Calculated properties

Crystal & Case & Functional & Remark & Ga 1s binding energy shift in the initial-state approximation, relative to the Ga mean in the pristine film [eV] & Ga 1s BE shift (initial state only, same atom, defective minus pristine) [eV] \\
\hline
amorphous InGaZnO4 (cooled at 270 K/ps) & Ga atom (neighbours O at 1.86, 1.89, 1.89 and 1.92 Å; H at 1.80 Å; nearest metal Zn at 2.97 Å; 1.8 Å from the defect) at interstitial H (charge -1; as H on metal; nearest metals Ga at 1.8 Å, Zn at 1.8 Å, Zn at 2.0 Å, Ga at 2.7 Å and In at 3.5 Å) & r2SCAN meta-GGA & not checked against measurements; a learned potential made the glass; usually not the lowest form at this charge; without the cell's charged background, about 0.2 eV higher per unit of positive charge; with the core hole its sign may differ & -0.17 & -0.26 \\